Calculated properties

When the niobium–fluorine complex (Nb_Hf–F_i) in monoclinic hafnia (P2_1/c) (charge -1, spin 1/2, about C1 symmetry, nucleus: O with 1 Nb at 2.02 Å and 2 Hf at 2.08 to 2.13 Å, 2.02 Å from the atom with the most spin) is calculated with r2SCAN on HSE06 geometries (remark: in a test radical the isotropic part was over 25% off the all-electron value), the isotropic ¹⁷O hyperfine coupling a is 0.92 MHz and the axial ¹⁷O hyperfine coupling b (A∥ = a + 2b) is -3.38 MHz. When the sublimation Ga2(C5H10N)2(Me)4(s) → Ga2(C5H10N)2(Me)4(g) (C5H10N has SMILES [NH-]C1CCCC1) (molecular crystal, space group P21, hypothetical packing copied from the Al analogue) is calculated with rev-vdW-DF2 (remark: this method missed its lab check on differences between like compounds; this functional's sublimation energies depend on the pseudopotentials), the static sublimation energy (no vibrations) is 122.0 kJ/mol, the sublimation enthalpy at 298 K is 118.1 kJ/mol, the energy to separate the crystal into unrelaxed molecules is 127.0 kJ/mol and the energy change of a free molecule on relaxing from its shape in the crystal is -5.0 kJ/mol.